{"compound": "YCu2Ge2", "space_group": "I4/mmm, no. 139", "method": "r²SCAN", "volume [Å3/atom]": 16.7}
{"compound": "Ti3AlC", "space_group": "Pm-3m", "method": "r²SCAN", "volume [Å3/atom]": 14.5}
{"compound": "ScFeAl", "space_group": "Amm2, no. 38", "method": "r²SCAN", "volume [Å3/atom]": 16.2}
{"compound": "Sc5GeTe5", "space_group": "C2/m, no. 12", "method": "r2SCAN+rVV10", "volume [Å3/atom]": 26.2}
{"compound": "ScTa2C3", "space_group": "P-3m1", "method": "r²SCAN", "volume [Å3/atom]": 11.5}
{"compound": "Zn3TeSe2", "space_group": "Cc", "method": "r²SCAN", "volume [Å3/atom]": 24.6}
{"compound": "PbBiVO5", "space_group": "P-1", "method": "r²SCAN", "volume [Å3/atom]": 16.2}
{"compound": "Ti5N2", "space_group": "C2/c, no. 15", "method": "r²SCAN", "volume [Å3/atom]": 13.1}